Calculated properties

Compound, Symmetry, Theory, Atomic volume [Å³ per atom]
La2Ni2Ag, P4/mbm, r2SCAN, 21.7